Computed values

r2SCAN gives H_i near the amorphous-SiO2/β-Ga2O3(010) heterointerface (0.6 Å inside a-SiO2 from interface 2, coordinated by 1 O (q = +1) or 1 Ga (q = -1)) (remark: one site in one model; a metastable level in HSE06; the same calculation in HSE06 missed its lab check) a transition level above valence band of β-Ga2O3 (0/-1) of 1.12 eV.